Simulation summary

optB88-vdW gives a neutral missing Mg atom (site 1 of 2) in SnHfMg$_2$O$_6$ in #146 (40-atom cell) a total magnetic moment per cell of 2 μ_B and a maximum local spin moment of 0.229 μ_B.
HISS predicts that a neutral missing F atom in PdF2-type CoF$_2$ (24-atom cell) (remark: not the ground state) has a total magnetic moment per cell of 23 μ_B and a maximum local spin moment of 2.759 μ_B.